Simulation summary

wurtzite gallium mononitride, Os$_{Ga}$, charge 0, spin 1/2, about Cs symmetry, nucleus: Ga with 4 N at 1.95 to 1.96 Å, 3.19 Å from the atom with the most spin, mean of 2 alike | HSE06 | C$_{Q}$(⁶⁹Ga) -3.11 MHz | EFG asymmetry parameter η 0.56 | spin density integrated over the atom's Voronoi cell 0.005 electrons | atomic d spin population ρ$_{d}$ (PAW sphere) 0.001 electrons